| crystal | symmetry | system | functional | result |
|---|---|---|---|---|
| monoclinic Mg$_{2}$Cd$_{2}$S$_{3}$Se | Cm, no. 8 | (010) surface plane, t$_{film}$ = 4.1 Å | HSE06 | electron affinity 3.16 eV |
| hexagonal Mg$_{3}$Ir$_{2}$PtIn$_{3}$ | P$\bar{6}$2m, no. 189 | neutral antisite Pt on the Ir sublattice, 27-atom host supercell | r2SCAN | density of states within about 0.4 eV of the Fermi level 0.396 states/eV per atom |
| tetragonal YNiCuSi$_{2}$ | I$\bar{4}$m2, no. 119 | (100) surface plane, t$_{film}$ = 7.9 Å | PET-OMat-S (machine-learned potential) | surface energy 1.63 J/m2 |
| CuO2Br | R-3m | (11-20) surface, 7.9 Å film | PBEsol | net moment 0.01 μB/atom |